HSE06 hybrid DFT run on AsBa6Bi2Se (P2_1/c) finished: calculated energy band gap = 0.0 eV
r2SCAN meta-GGA run on rock-salt SYb (Fm-3m) finished: σ_abs/V for a small spherical nanoparticle in water at λ = 400–700 nm = 15 μm²/μm³, σ_abs/V for a small spherical nanoparticle in water at λ = 700–1350 nm = 14 μm²/μm³